Simulation summary

According to r2SCAN-D4/SMD//B3LYP-D4 with 12 explicit outer waters, the binding of C₆H₄O₂²⁻ to [Bi(H₂O)₈]³⁺ in water to give [Bi(C₆H₄O₂)(H₂O)₃]⁺ and 5 H₂O (ligand, in any protonation state: catecholate) (remark: the same calculation in ωB97M-V/SMD missed its lab check; the method's mean absolute error on like measurements is 1.9 log units) has a log10 K_assoc at T = 25 °C of 20.3. At the ωB97M-V/SMD//B3LYP-D4 with no outer waters level, C₉H₆NO⁻ binding to [Ru(H₂O)₆]³⁺ in water to give [Ru(C₉H₆NO)(H₂O)₄]²⁺ with release of 2 H₂O (ligand, in any protonation state: 8-hydroxyquinolinate) (remark: this method missed its lab check; the method's mean absolute error on like measurements is 8.1 log units) shows a log10 K_assoc at T = 25 °C of 35.8 and a standard Gibbs free energy of reaction at 25 °C of -204.5 kJ/mol.